Calculated properties

crystal & space group & case & theory & remark & E_surf [J/m^2] & measured \\
\hline
CsCl-type LiAg & - & (110) facet, slab thickness = 8.9 Å & DFT (LDA) & doubtful: it includes the strain energy of another functional's geometry & 0.81 & - \\
hcp magnesium & P6_3/mmc, no. 194 & (10-10) facet, slab thickness = 11.0 Å & EAM (force field) & - & 0.38 & Mg (P63/mmc): mean surface energy 0.79 J/m² \\
calcium nitride bromide & R-3m, no. 166 & (11-20) facet, slab thickness = 5.5 Å & PBE+D4 & doubtful: it includes the strain energy of another functional's geometry & 0.95 & - \\
HfNF & Pmn2_1, no. 31 & (100) facet, slab thickness = 5.0 Å & DFT-PBE & - & 1.79 & - \\
ordered In0.5Ga0.5N & R-3m, no. 166 & (010) facet, slab thickness = 7.9 Å & DFT-PBEsol & doubtful: it includes the strain energy of another functional's geometry & 1.73 & - \\
zinc-blende aluminum antimonide & - & (110) facet, slab thickness = 6.5 Å & DFT-r2SCAN & doubtful: it includes the strain energy of another functional's geometry & 0.69 & - \\
RuIr & P-6m2, no. 187 & (11-20) facet, slab thickness = 9.5 Å & DFT-PBEsol & - & 3.78 & - \\
NiIn2 & I4/mcm, no. 140 & (101) facet, slab thickness = 10.5 Å & DFT-PBEsol & doubtful: it includes the strain energy of another functional's geometry & 0.99 & - \\
D019 Ni3Sn & - & (0001) facet, slab thickness = 10.6 Å & LDA (VWN) & doubtful: it includes the strain energy of another functional's geometry & 1.87 & - \\
ScZnInO4 & R3m, no. 160 & (11-20) facet, slab thickness = 3.4 Å & DFT-PBEsol & - & 0.92 & - \\
Fe2NiNO & I4mm, no. 107 & (110) facet, slab thickness = 5.9 Å & DFT-PBE & - & 0.84 & - \\
RuAl2 & I4/mmm & (110) surface, 8.9 Å film & MACE-MPA-0 (machine-learned potential) & - & 1.42 & - \\
Ti2CN & R-3m, no. 166 & (11-20) facet, slab thickness = 6.0 Å & DFT-PBEsol & - & 3.48 & - \\
Sn2Si2Ge3C & Cm & (010) surface, 3.9 Å film & PET-MAD-S 1.6 (machine-learned potential) & - & 0.57 & - \\
AgCu & P3m1, no. 156 & (11-20) facet, slab thickness = 4.1 Å & PET-OMat-S (machine-learned potential) & - & 1.08 & - \\
C16 Zr2Ni & I4/mcm & (101) surface, 6.1 Å film & MACE-MPA-0 (machine-learned potential) & - & 1.71 & - \\
ditantalum nitride & P-3m1, no. 164 & (10-10) facet, slab thickness = 13.4 Å & PET-OMat-S (machine-learned potential) & - & 2.69 & - \\
CSi3 & R3m, no. 160 & (11-20) facet, slab thickness = 6.7 Å & Tersoff (force field) & - & 1.24 & - \\
In4NP3 & R3m & (11-20) surface, 8.1 Å film & DFT-PBEsol & doubtful: it includes the strain energy of another functional's geometry & 0.58 & - \\
Fe3Ni4 & C2/m, no. 12 & (001) facet, slab thickness = 11.6 Å & DFT-PBE & - & 2.11 & - \\
GeSe2O6 & P2_1/c, no. 14 & (010) facet, slab thickness = 7.0 Å & RPBE & - & 0.39 & - \\
Li2ClF & P4/mmm & (110) surface, 11.8 Å film & AM05 & - & -0.06 & - \\
TiNbSi4 & F222 & (110) surface, 8.3 Å film & DFT-PBE & - & 2.38 & - \\
ordered In0.6Al0.4P0.6As0.4 & Cm, no. 8 & (010) facet, slab thickness = 8.2 Å & DFT-PBEsol & - & 0.70 & - \\
marcasite iron ditelluride & - & (010) facet, slab thickness = 12.5 Å & DFT-r2SCAN & doubtful: it includes the strain energy of another functional's geometry & 0.96 & - \\
CuV2O6 & P-1 & (100) surface, 13.8 Å film & MACE-MPA-0 (machine-learned potential) & - & 0.35 & - \\
HfZrC2 & R-3m & (10-10) surface, 3.8 Å film & DFT-PBEsol & - & 3.02 & - \\
rock-salt titanium nitride & Fm-3m, no. 225 & (001) facet, slab thickness = 4.2 Å & DFT-PBE & doubtful: it includes the strain energy of another functional's geometry & 1.27 & - \\
TiAgAl2 & P4/mmm, no. 123 & (110) facet, slab thickness = 6.1 Å & DFT-PBEsol & - & 1.56 & - \\
ZrSb & P2_13, no. 198 & (001) facet, slab thickness = 5.6 Å & DFT-PBEsol & - & 0.72 & - \\
Cd2HgSeTe2 & P3m1, no. 156 & (11-20) facet, slab thickness = 6.7 Å & PET-OMAD-S (machine-learned potential) & - & 0.24 & - \\
cadmium indium selenide & I-42m, no. 121 & (101) facet, slab thickness = 15.9 Å & DFT-PBEsol & doubtful: it includes the strain energy of another functional's geometry & 0.48 & - \\